Calculated properties

We ran PBEsol on HSE06 geometries on the F-Fe pair (FO–FeGa) in beta-Ga$_{2}$O$_{3}$ (charge +1, spin 5/2, on the O site with 3 Ga at a mean 1.91 Å and the Ga site with 6 O at a mean 2.00 Å, about C1 symmetry, nucleus: F with 2 Ga at 1.92 to 2.20 Å and 1 Fe at 2.19 Å, part of the defect, 2.19 Å from the atom with the most spin) (remark: in a test radical the isotropic part was over 25% off the all-electron value) and found that its isotropic part of the fluorine-19 hyperfine coupling is 54.6 MHz and its axial component b of the fluorine-19 hyperfine interaction (A∥ = a$_{iso}$ + 2b) is 15.6 MHz.

When substitutional Zr on the Mg site (ZrMg) in MgO (charge 0, spin 1, about D4h symmetry, nucleus: Zr with 6 O at 2.21 to 2.28 Å, part of the defect and with the most spin) is calculated with PBEsol on HSE06 geometries (remark: hardly checked against measurements for such a metal; a mean over unlike nuclei or directions; the orbital term is left out, and may be large; the isotropic part lacks core polarization), the Zr-91 spin-dipolar hyperfine constant A$_{dip}$ (A∥ = A$_{iso}$ + 2A_dip) is -9.87 MHz.

When a surface O atom (bonded to 2 Ti, and to O of the adsorbate; 2.0 Å below the adsorbate-free surface's top heavy atom) beside adsorbed atomic O on hydroxylated (001) surface of anatase TiO$_{2}$ with 4.7 terminal OH groups per nm² (adsorbate coverage of 0.78 per nm²) is calculated with r2SCAN ΔSCF on r2SCAN+rVV10 geometries (remark: the real surface's full reconstruction is left out; a bond of the surface opens; less sure, as electrons probably drifted into a level that the hole pulls down), the O 1s BE (vs. E$_{vac}$ of the adsorbate-free surface, one-point calibration to experiment) is 537.81 eV, the oxygen 1s core-electron binding energy shift (ΔCEBE) from the same level in the substrate is 2.15 eV and the O 1s XPS shift due to final-state effects, measured from the substrate's own peak is 0.41 eV.

When the band of the symmetric Ru-C stretch of CH bonded to two C and Ru (one mode per cell) at the reacting site after the step Ru(EtCp)2 → C14H17Ru* + H* (Ru(EtCp)2 dissociates at a C-H bond of an ethyl's CH3) on clean Ir(111) (1.0 nm² surface cell) is calculated with DFT (PBEsol) (remark: such values missed their lab check in r2SCAN+rVV10; the product may have lower forms), the vibrational frequency in the harmonic approximation is 362 1/cm.

When an O atom (bonded to 2 In and 1 Zn at 1.92 to 2.13 Å) in a-InZnO (In:Zn = 1:1) (defect-free quenched configuration #7) is calculated with r2SCAN meta-GGA (remark: such values missed their lab check; a learned potential made the glass), the nuclear quadrupole coupling constant C_Q of ¹⁷O is 5.26 MHz and the quadrupolar asymmetry parameter η$_{Q}$ is 0.16.

We ran one-shot HSE06 on r2SCAN+rVV10 orbitals and geometries on an unsupported (101) nanosheet comprising 5 cationic layers of t-Hf$_{0.5}$Zr$_{0.5}$O$_{2}$ (P42/nmc) (4 HF adsorbed on each side of the slab per 45 Å² cell, Hf and Zr on alternating planes, indexed to a 3.6 × 3.6 × 5.2 Å bulk cell) (remark: not checked against measurements; it may have no barrier to the lower form; sensitive to the arrangement of H; only metastable; the k-mesh can miss a band edge) and found that its E$_{vac}$ − E$_{CBM}$(bulk) at the surface with the higher vacuum level is 1.69 eV and its electron affinity from the bulk CBM at the surface with the lower vacuum level is 1.46 eV.

When a vacancy of O next to a vacancy of Si in ZrSiO4 (I41/amd) (charge -1, spin 1/2, about C1 symmetry) is calculated with DD-PBE0 on HSE06 geometries (remark: this charge is never the stable one), the total spin-up minus spin-down population of the O atoms is 1.00 electrons, the total spin-up minus spin-down population of the Si atoms is 0.01 electrons and the total spin-up minus spin-down population of the Zr atoms is -0.01 electrons.

We ran TASK on an O vacancy near the interface of amorphous Al2O3 on amorphous SiO2 (4.7 Å into the amorphous SiO2 from interface 1, at a site bonded to 2 Si) (remark: one site in one model; a metastable level in HSE06; the carrier is trapped on other atoms nearby; its rebonding leaves an atom further out short of a bond; the same calculation in HSE06 missed its lab check) and found that its +1/0 CTL referenced to the VBM of amorphous Al$_{2}$O$_{3}$ is 0.76 eV.

When the reaction Hf* + F* + H2(g) → HfH* + HF(g) at a top Hf atom (originally bonded to 6 F) on HfOF$_{2}$ in amorphous form (1.39 nm² supercell) is calculated with r2SCAN+rVV10 (remark: not checked against measurements; one site of one small amorphous model), the energy change on ligand uptake is 2.27 eV.

We ran HSE06 ΔSCF on a Ga atom (bonded to 3 N at 2.05 to 2.08 Å and 1 Hf at 2.96 Å; 3.8 Å from the defect's centre; 0.6 Å into the GaN from the interface at the Ga face (0001) of GaN) at an O vacancy (charge 0; 2.5 Å into the amorphous HfO2 from the interface at the Ga face (0001) of GaN) in a stack of HfO$_{2}$/GaN(0001) (remark: atoms' shifts narrowly missed their lab check; one small model of the interface; atoms move off their sites) and found that its Ga 2p core-level shift relative to the same atom in the defect-free structure is -1.16 eV.

We ran rev-vdW-DF2 on r2SCAN+rVV10 geometries on the reaction Si-C + H2S → Si-SH + H-C of one molecule with one Si-C bond in amorphous SiOC (9 at.% C, no H, modeled as Si$_{42}$C$_{10}$O$_{64}$) (lowest located in a site search for this bond type) (remark: the same calculation in r2SCAN+rVV10 missed its lab check on reaction energies; the glass is a bond-switching model) and found that its energy of reaction from the separated gas molecule and glass, negative when energetically favored is -1.83 eV.

When an H atom (of a hydroxyl; nearest O at 0.971 and 2.02 Å; its O has Ga at 1.88 Å (which has 5 O), Ga at 1.88 Å (4 O)) at interstitial H (charge +1; as a hydroxyl; nearest metals Ga at 2.4 Å, Ga at 2.5 Å, Ga at 2.7 Å, Ga at 2.7 Å and In at 3.5 Å) in a-InGaO (In:Ga = 1:5) is calculated with LAK on r2SCAN geometries (remark: such values missed their lab check, which had only other elements; a learned potential made the glass; includes a lasting rearrangement of the glass), the ²H quadrupole coupling constant C_Q is 0.275 MHz and the quadrupolar asymmetry parameter η$_{Q}$ is 0.08.

We ran r2SCAN+rVV10 on one Ar atom in amorphous LaAlO$_{3}$ network (at one cell's bottleneck, in a ring of 4 Al, 2 La and 6 O atoms, centred 1.13 Å from the nearest atom of the undisturbed glass, closest contact Ar to O 2.59 Å, at the transition state) (remark: a learned potential made the glass; bonds of the glass change) and found that its harmonic vibrational frequency of the guest's highest mode with the glass atoms frozen is 290 1/cm and its 2nd largest harmonic wavenumber of the guest species with the host immobilized is 160 1/cm.

When the O-O pair (OP–OP) in InP (charge +1, spin 1/2, about Cs symmetry, nucleus: O with 3 In at 2.21 Å, part of the defect, 3.05 Å from the atom with the most spin) is calculated with HSE06 hybrid DFT (remark: this charge is never the stable one), the ¹⁷O A-tensor eigenvalue of smallest magnitude is -42.7 MHz, the oxygen-17 hyperfine interaction tensor eigenvalue with the middle absolute value is -42.8 MHz, the principal component of A(¹⁷O) with the largest absolute value is -59.0 MHz and the core contribution to the ¹⁷O Fermi contact term is 3.72 MHz.

We ran r2SCAN ΔSCF on r2SCAN+rVV10 geometries on a C atom (bonded to 2 C and N, and to W of the surface; C-C 1.42 to 1.46 Å, C-N 1.44 Å, C-surface W 2.43 Å) of intact adsorbed benzotriazole on bare W(110) (coverage 0.88 per nm²) (remark: not checked against measurements) and found that its core-level C 1s binding-energy shift (relative to C bonded to N and 2 C in gaseous benzotriazole, 1.36, 1.39 and 1.41 Å from its heavy neighbours, after adding the adsorbate-free surface's work function) is -1.09 eV, its initial-state part of the C 1s shift (relative to C bonded to N and 2 C in gaseous benzotriazole, 1.36, 1.39 and 1.41 Å from its heavy neighbours, after adding the adsorbate-free surface's work function) is 1.95 eV and its final-state (screening) part of the C 1s shift (relative to C bonded to N and 2 C in gaseous benzotriazole, 1.36, 1.39 and 1.41 Å from its heavy neighbours, after adding the adsorbate-free surface's work function) is -3.04 eV.

When H$_{3}$PO$_{4}$-mediated hydrolytic Ge–Ge scission of Ge(GeH$_{3}$)$_{3}$-GeH$_{3}$, a cluster model for germanium, in water (direct mechanism with no adduct intermediate, 3 additional explicit waters, etchant concentration 1 mol/L) is calculated with PBE0-D3(BJ)/SMD//B3LYP-D4 (remark: this method missed its lab check; ωB97M-V's barriers for Ge and SiGe are far above those from measured etch rates), the ΔG‡(25 °C, largest rise from reactants or any earlier minimum) is 181.5 kJ mol⁻¹ and the common logarithm of the transition-state theory (TST) rate per bond per second in 1 molar etchant at 25 °C is -19.0.